{"compound": "Tb3AuSnS7", "space_group": "P63", "method": "DFT (r2SCAN)", "cell volume per atom [Å^3/atom]": 21.9}